{"compound": "silicon segregated at the Mo(110)∥TiN(001) coincidence interface", "system": "most stable interstitial site, one solute atom per 0.84 nm², matched at 12:10 surface cells, rotated by 26.2°, TiN strained by -1.9% and -4.1%", "method": "r²SCAN", "remark": "not checked against measurements; an idealized interface, with no sites tried inside the TiN", "E_seg relative to a substitutional site in bulk Mo (negative if bound) [eV]": -1.51}
{"compound": "Pt-doped Σ5 (310)[001] symmetric tilt grain boundary of bcc Mo", "system": "most stable interstitial site, one solute atom per 0.78 nm²", "method": "r²SCAN", "remark": "this method missed its lab check", "E_seg relative to a substitutional site in bulk Mo (negative if bound) [eV]": 0.83}